First-principles data

HISS run on orthorhombic Cs2Sb (#62), (110) slab, 8.8-Å-thick slab finished: ionization potential (IP) = 1.40 eV
DFT-HSE06 run on tetragonal Zr2Ti2VN5 (#107), (110) slab, 4.4-Å-thick slab (remark: doubtful: it includes the strain energy of another functional's geometry) finished: surface energy γ = 1.33 J/m^2
DFT-r2SCAN run on orthorhombic GaAlNP (#31), neutral interstitial N, 32-atom supercell, elemental reference states (remark: doubtful: it includes the strain energy of another functional's geometry) finished: formation energy E_f = 0.68 eV
DFT-r2SCAN run on 4H-metallic silver finished: density of states within about 0.4 eV of the Fermi energy = 0.264 states/eV per atom
DFT-HSE06 run on orthorhombic ordered Mg0.75Zn0.25O (#44), neutral Zn vacancy, 32-atom supercell finished: computed largest energy gap near the Fermi level = 3.324 eV, computed energy gap between occupied and unoccupied states = 0.279 eV, net magnetic moment of the simulation cell (spin only) = 2 Bohr magnetons, maximum spin magnetic moment on a single atom = 0.404 Bohr magnetons
PET-OMat-S (machine-learned potential) run on tetragonal Zr5Se4 (#87) finished: enthalpy of formation = -1.16 eV per atom
optB88-vdW run on TiTaB3 (Cmcm), (001) surface, 7.7 Å film (remark: doubtful: it includes the strain energy of another functional's geometry) finished: surface energy γ = 3.88 J/m^2
DFT (LDA) run on double perovskite strontium aluminum tantalate (#225), Pt-on-Al substitution, 1/4 substitution (remark: doubtful: it includes the strain energy of another functional's geometry) finished: substitution energy E_sub = 8.96 eV
DFT-r2SCAN run on orthorhombic CaRhSn2 (#63), (001) slab, 11.2-Å-thick slab finished: density of states within about 0.2 eV of the Fermi energy = 0.465 states/eV per atom
DFT-HSE06 run on monoclinic MoAl4 (#8), Mg-on-Mo substitution (10-fold site), 1/6 substitution finished: substitution energy E_sub = 2.49 eV
DFT-PBEsol run on hexagonal HfNbN2 (#187), neutral Nb-on-Hf antisite (site 1 of 2), 48-atom supercell finished: density of states within about 0.4 eV of the Fermi energy = 0.304 states/eV per atom
DFT-HSE06 run on rhombohedral MnCr2GeS6 (#146), neutral interstitial H atom, 30-atom supercell, elemental reference states (remark: doubtful: it includes the strain energy of another functional's geometry) finished: formation energy E_f = 0.60 eV